According to RPBE, C at the Σ3 (112)[1-10] symmetric tilt grain boundary in bcc Ta (one solute atom per 0.80 nm²) (remark: the same calculation in r2SCAN missed its lab check) has a segregation energy from an interstitial site in bulk Ta (negative if bound) (most stable site) of -0.48 eV.